Simulation summary

RPBE + Boltzmann transport with electron-phonon scattering predicts that rock-salt scandium antimonide (remark: the same calculation in r2SCAN missed its lab check on Hall coefficients for a constant mean free path; without dispersion, so weakly bound layers or chains may lie too far apart) has a 295 K ordinary Hall coeff. (low field, − for electrons, + for holes) of 4.66 ×10⁻¹⁰ m³/C and a phonon-limited μH(295 K) of 25 cm² V⁻¹ s⁻¹.

PBEsol + Boltzmann transport with a constant relaxation time gives tetragonal Sn₂Au₂Ba [P4/nmm] (r2SCAN lattice parameters and atomic positions) (remark: the same calculation in r2SCAN missed its lab check on Hall coefficients for a constant mean free path; so anisotropic that a polycrystal's value can lie far from the mean) a weak-field ordinary Hall coefficient at 295 K with the magnetic field along the a axis of 5.96 ×10⁻¹⁰ m³/C, a RH (ordinary, B → 0, B ∥ c, T = 295 K, negative if electron-like) of -1.93 ×10⁻¹⁰ m³/C and a low-field ordinary Hall constant at 295 K, averaged over field directions (positive if hole-like) of 3.33 ×10⁻¹⁰ m³/C.

r²SCAN + spin-orbit coupling + Boltzmann transport with a constant mean free path predicts that orthorhombic PbZn₅La₂ [Cmcm] (r2SCAN-relaxed structure, a < c < b) (remark: the same calculation in r2SCAN missed its lab check; a component's sign depends on the scattering that is assumed; so anisotropic that a polycrystal's value can lie far from the mean) has a weak-field ordinary Hall coefficient at 295 K with the magnetic field along the a axis of -6.22 ×10⁻¹⁰ m³/C, a low-field Hall coefficient R0 for H ∥ b at T = 295 K of -0.326 ×10⁻¹⁰ m³/C, a RH (ordinary, B → 0, B ∥ c, T = 295 K, negative if electron-like) of -1.95 ×10⁻¹⁰ m³/C and a low-field ordinary Hall constant at 295 K, averaged over field directions (positive if hole-like) of -2.83 ×10⁻¹⁰ m³/C.

HSE06 + Boltzmann transport with a constant relaxation time gives tetragonal PdHf₂H₂ [I4/mmm] (r2SCAN lattice parameters and atomic positions) (remark: the same calculation in r2SCAN missed its lab check on Hall coefficients for a constant mean free path; a component's sign depends on the scattering that is assumed) a weak-field ordinary Hall coefficient at 295 K with the magnetic field along the a axis of -1.00 ×10⁻¹⁰ m³/C, a RH (ordinary, B → 0, B ∥ c, T = 295 K, negative if electron-like) of 1.04 ×10⁻¹⁰ m³/C and a low-field ordinary Hall constant at 295 K, averaged over field directions (positive if hole-like) of -0.322 ×10⁻¹⁰ m³/C.

HSE06 + Boltzmann transport with a constant mean free path predicts that D024 Pt₃Hf [P6₃/mmc] (r2SCAN lattice parameters and atomic positions) (remark: the same calculation in r2SCAN missed its lab check; a component's sign depends on the scattering that is assumed) has a weak-field ordinary Hall coefficient at 295 K with the magnetic field along the a axis of -15.1 ×10⁻¹⁰ m³/C, a RH (ordinary, B → 0, B ∥ c, T = 295 K, negative if electron-like) of 53.2 ×10⁻¹⁰ m³/C and a low-field ordinary Hall constant at 295 K, averaged over field directions (positive if hole-like) of 7.67 ×10⁻¹⁰ m³/C.

LAK + Boltzmann transport with a constant relaxation time gives tetragonal Sc₂BC₂ [I4/mmm] (r2SCAN lattice parameters and atomic positions) (remark: the same calculation in r2SCAN missed its lab check on Hall coefficients for a constant mean free path; a component's sign depends on the scattering that is assumed) a weak-field ordinary Hall coefficient at 295 K with the magnetic field along the a axis of -0.537 ×10⁻¹⁰ m³/C, a RH (ordinary, B → 0, B ∥ c, T = 295 K, negative if electron-like) of -1.29 ×10⁻¹⁰ m³/C and a low-field ordinary Hall constant at 295 K, averaged over field directions (positive if hole-like) of -0.788 ×10⁻¹⁰ m³/C.

PBEsol + Boltzmann transport with a constant mean free path predicts that SrPd2Bi2 [P21/m] (r2SCAN structure, axes b < a < c) (remark: the same calculation in r2SCAN missed its lab check; without dispersion, so weakly bound layers or chains may lie too far apart; a component's sign depends on the scattering that is assumed; so anisotropic that a polycrystal's value can lie far from the mean) has a low-field ordinary Hall constant at 295 K, averaged over field directions (positive if hole-like) of 1.94 ×10⁻¹⁰ m³/C.

HSE06 + Boltzmann transport with a constant relaxation time predicts that cubic Ru₇Sc₄Ge₆ [Im3̄m] (r2SCAN lattice parameters and atomic positions) (remark: the same calculation in r2SCAN missed its lab check on Hall coefficients for a constant mean free path; the mean Hall coefficient's sign depends on the scattering that is assumed) has a 295 K ordinary Hall coeff. (low field, − for electrons, + for holes) of -4.79 ×10⁻¹⁰ m³/C.